Simulation summary

1. Ge₆SSe₄Te [No. 1], neutral vacant Se site (site 2 of 4), cell size N_atoms = 24: DFT-HSE06 calculated widest gap near the Fermi level 0.230 eV, calculated gap between filled and empty levels 0.000 eV
2. ilmenite CdSnO₃, S-on-O substitution, 1 out of 24: DSH calculated widest gap near the Fermi level 3.030 eV, calculated gap between filled and empty levels 3.030 eV; vs experiment: undoped CdSnO3 (ilmenite, R-3): band gap 3.07 eV
3. black P [Cmce], Br substituting for P, 1 in 24: HSE06+D3(BJ) calculated widest gap near the Fermi level 0.475 eV, calculated gap between filled and empty levels 0.000 eV; vs experiment: undoped P (A17, Cmce): band gap 0.3 eV
4. LiZn₂GaO₄ [No. 121]: AM05 calculated widest gap near the Fermi level 1.897 eV, calculated gap between filled and empty levels 1.897 eV